Computed values

Within the Bethe-Salpeter equation (on r²SCAN's bands), elpasolite Cs2KScCl6 (Fm-3m) is found to have a binding energy of the lowest singlet exciton by the Bethe-Salpeter equation of 2.115 eV, a height of the first bright exciton above the lowest singlet of 408 meV, a total oscillator strength of the first bright exciton of 1.11 per nm³, a best-polarised oscillator strength of the first bright exciton of 1.1 per nm³ and a height of the lowest singlet exciton above the lowest triplet of 131.0 meV.
ZnWO₄ (zinc tungsten oxide) (P2/c, monoclinic) was studied in the Bethe-Salpeter equation (on r²SCAN's bands), where its binding energy of the lowest singlet exciton by the Bethe-Salpeter equation equals 0.498 eV, its height of the first bright exciton above the lowest singlet equals 0.000 meV, its total oscillator strength of the first bright exciton equals 0.51 per nm³, its best-polarised oscillator strength of the first bright exciton equals 1.5 per nm³ and its height of the lowest singlet exciton above the lowest triplet equals 177.7 meV.
ordered Cs₀.₅Rb₀.₅N₃ (P4/mcc, tetragonal) (gap: G0W0) was studied in the Bethe-Salpeter equation (on r²SCAN's bands), where its binding energy of the lowest singlet exciton by the Bethe-Salpeter equation equals 3.347 eV, its height of the first bright exciton above the lowest singlet equals 2375 meV and its height of the lowest singlet exciton above the lowest triplet equals 1062.0 meV.
NaRuBr₃ (sodium ruthenium bromide) (R3̄, rhombohedral) was studied in the Bethe-Salpeter equation (on r²SCAN's bands), where its binding energy of the lowest singlet exciton by the Bethe-Salpeter equation equals 1.252 eV, its height of the first bright exciton above the lowest singlet equals 748 meV, its total oscillator strength of the first bright exciton equals 0.19 per nm³, its best-polarised oscillator strength of the first bright exciton equals 0.6 per nm³ and its height of the lowest singlet exciton above the lowest triplet equals 431.2 meV.
GaNbCl₇ (gallium niobium chloride) (Immm, orthorhombic) was studied in the Bethe-Salpeter equation (on r²SCAN's bands), where its binding energy of the lowest singlet exciton by the Bethe-Salpeter equation equals 1.919 eV and its height of the lowest singlet exciton above the lowest triplet equals 408.7 meV.
Sr2GaNbO6 (Fm-3m) was studied in the Bethe-Salpeter equation (on r²SCAN's bands), where its binding energy of the lowest singlet exciton by the Bethe-Salpeter equation equals 0.957 eV, its height of the first bright exciton above the lowest singlet equals 687 meV and its height of the lowest singlet exciton above the lowest triplet equals 246.0 meV.
Within the Bethe-Salpeter equation (on r²SCAN's bands), wolframite-type MoO₄Zn (gap: G0W0) is found to have a binding energy of the lowest singlet exciton by the Bethe-Salpeter equation of 0.398 eV, a height of the first bright exciton above the lowest singlet of 0.000 meV, a separation of the lowest singlet from the first that isn't dark of 0.000 meV, a total oscillator strength of the first bright exciton of 0.51 per nm³, a best-polarised oscillator strength of the first bright exciton of 1.5 per nm³ and a height of the lowest singlet exciton above the lowest triplet of 105.3 meV.
Within the Bethe-Salpeter equation (on r²SCAN's bands), Ba₂PtHfO₆ (barium platinum hafnium oxide) (Fm3̄m, cubic) is found to have a binding energy of the lowest singlet exciton by the Bethe-Salpeter equation of 0.858 eV and a height of the lowest singlet exciton above the lowest triplet of 358.0 meV.
Within the Bethe-Salpeter equation (on r²SCAN's bands), PbPdF₆ (lead palladium fluoride) (R3̄m, rhombohedral) is found to have a binding energy of the lowest singlet exciton by the Bethe-Salpeter equation of 2.526 eV, a height of the first bright exciton above the lowest singlet of 1869 meV, a total oscillator strength of the first bright exciton of 0.43 per nm³ and a height of the lowest singlet exciton above the lowest triplet of 496.5 meV.
Within the Bethe-Salpeter equation (on r²SCAN's bands), ClN₄Rb (P4̄m2, tetragonal) is found to have a binding energy of the lowest singlet exciton by the Bethe-Salpeter equation of 1.991 eV.
Within the Bethe-Salpeter equation (on r²SCAN's bands), BF₇Sn₂ (P31m, trigonal) is found to have a binding energy of the lowest singlet exciton by the Bethe-Salpeter equation of 0.909 eV, a height of the first bright exciton above the lowest singlet of 338 meV, a total oscillator strength of the first bright exciton of 2.12 per nm³ and a height of the lowest singlet exciton above the lowest triplet of 826.4 meV.
Within the Bethe-Salpeter equation (on r²SCAN's bands), clinocervantite (O₂Sb) is found to have a binding energy of the lowest singlet exciton by the Bethe-Salpeter equation of 0.339 eV.